| formula | case | theory | remark | result |
|---|---|---|---|---|
| thermal atomic layer deposition of MoSi2 from MoCl5 followed by SiH3Cl on the Si-terminated (112) surface of tetragonal MoSi2 | doses: 10 Pa for 2 s then 100 Pa for 10 s, with 5 s purges | a mean-field microkinetic model on optB88-vdW//rev-vdW-DF2 (worse than guessing on published processes) | this model missed its lab check; some by-products' volatility is assumed; saturation is unsure, as dense layers rebuild the surface; no growth of MoSi2, with solid MoCl2 favoured; that may be false, as this functional puts deposition too far uphill; not yet steady | net number of Mo atoms deposited per unit area per cycle at 100 °C 0.00 atoms/nm²; net number of Si atoms deposited per unit area per cycle at 100 °C -0.0097 atoms/nm² |
| thermal ALD of Mo on Mo(110) from Mo(CO)6, then N2O | doses: 10 Pa for 2 s then 100 Pa for 10 s, with 5 s purges | a mean-field microkinetic model on r²SCAN+rVV10//rev-vdW-DF2 (worse than guessing on published processes) | this model missed its lab check; the model has no sink for the precursor's carbon, so any that stays limits growth; saturation is unsure, as dense layers rebuild the surface; self-limited growth, with solid MoO2 favoured | net number of Mo atoms deposited per unit area per cycle at 100 °C 2.6 atoms/nm² |
| thermal ALD of Mo3Si on Si-terminated Mo3Si(110) from Mo((CH3)3CN)2(N(CH3)2)2, then SiH3N(CH3)2 | doses: 10 Pa for 2 s then 100 Pa for 10 s, with 5 s purges | a mean-field microkinetic model on RPBE//rev-vdW-DF2 (worse than guessing on published processes) | this model missed its lab check; growth from the precursor alone may be false; the model has no sink for the precursor's carbon, so any that stays limits growth; saturation is unsure, as dense layers rebuild the surface; no growth of Mo3Si; that may be false, as this functional puts deposition too far uphill | net number of Mo atoms deposited per unit area per cycle at 100 °C 0.00 atoms/nm²; net number of Si atoms deposited per unit area per cycle at 100 °C 0.00 atoms/nm²; net number of Mo atoms deposited per unit area per cycle at 200 °C 0.00 atoms/nm²; net number of Si atoms deposited per unit area per cycle at 200 °C 0.00 atoms/nm²; net number of Mo atoms deposited per unit area per cycle at 300 °C 0.00 atoms/nm²; net number of Si atoms deposited per unit area per cycle at 300 °C 0.00 atoms/nm² |